Computed values

formula & system & method & remark & adsorption energy of S relative to H2S(g) − H2(g) (negative = exothermic) [eV] \\
\hline
S_ad on the (110) face of Rh & S at 1.6 at./nm², strongest binding site & rev-vdW-DF2 & this method missed its lab check on pure metals & -2.47 \\